{"compound": "NiTaSe2", "space_group": "P21/c", "method": "r2SCAN+rVV10", "electrons per atom (filled shells, Ni 3d)": 8.8, "band centre from the Fermi level (filled shells, Ni 3d) [eV]": -2.34, "electrons per atom (filled shells, Ta 5d)": 4.0, "band centre from the Fermi level (filled shells, Ta 5d) [eV]": -3.46, "electrons per atom (filled shells, Se 4p)": 4.4, "band centre from the Fermi level (filled shells, Se 4p) [eV]": -4.32}